## HoRh3Ge7 (R-3c), (11-20) surface
r2SCAN+rVV10 results
work function: 4.7 eV

## Li3ZnAl2(010) slab (P2_1/m)
DFT (r2SCAN) results
surface energy: 0.9 J/m²